Simulation summary

PBE0-D3(BJ) on r2SCAN+rVV10 geometries predicts that the reaction Ge-O + NH3 → Ge-NH2 + H-O of one molecule with one Ge-O bond in non-crystalline GeO2 (min. found across such bonds) (remark: barely checked against measurements; a learned potential made the glass; probably about 0.2 eV too low, to judge by coupled cluster on molecules; not counting bonds whose product is barely a minimum) has a saddle-point energy (isolated molecule + pristine glass taken as zero) of 0.01 eV.